At the MACE-MPA-0 (machine-learned potential) level, Ga4AlAs5 [Cm, #8] shows a lowest optical phonon frequency at Γ (imaginary shown as negative) of 71.09 cm^-1.
At the PBEsol level, NbRh5In4 [P4/mmm, #123] shows a lowest optical phonon frequency at Γ (imaginary shown as negative) of 53.23 cm^-1.
According to PET-MAD-S 1.6 (machine-learned potential), Al2MoO6 [P4_2/mnm, #136] has a lowest optical phonon frequency at Γ (imaginary shown as negative) of 73.34 cm^-1.
According to SevenNet-l3i5 (machine-learned potential), LaCo2Zn5 [Immm, #71] has a lowest optical phonon frequency at Γ (imaginary shown as negative) of 63.63 cm^-1.
According to MACE-MPA-0 (machine-learned potential), La3Pt4Ge2 [C2/m] has a lowest optical phonon frequency at Γ (imaginary shown as negative) of 30.83 cm^-1.
According to PET-MAD-S 1.6 (machine-learned potential), Ag6Cu [R-3m, #166] has a lowest optical phonon frequency at Γ (imaginary shown as negative) of 32.65 cm^-1.
According to PET-OMat-S (machine-learned potential), VWSn [I4/mmm, #139] has a lowest optical phonon frequency at Γ (imaginary shown as negative) of 56.52 cm^-1.
At the PET-OMAD-S (machine-learned potential) level, Y6Rh5Cu [Cmmm, #65] shows a lowest optical phonon frequency at Γ (imaginary shown as negative) of 65.55 cm^-1.
According to PET-MAD-S 1.6 (machine-learned potential), ZrTi3Ge2 [I4mm] has a lowest optical phonon frequency at Γ (imaginary shown as negative) of 107.9 cm^-1.
At the PBEsol level, Pb4AsI5 [C2/m, #12] shows a lowest optical phonon frequency at Γ (imaginary shown as negative) of 22.38 cm^-1.
At the PET-OMAD-S (machine-learned potential) level, La6BiSe5 [C2/m, #12] shows a lowest optical phonon frequency at Γ (imaginary shown as negative) of 58.46 cm^-1.
According to MACE-MPA-0 (machine-learned potential), Ca3W2N6 [I4/mmm, #139] has a lowest optical phonon frequency at Γ (imaginary shown as negative) of -69.52 cm^-1.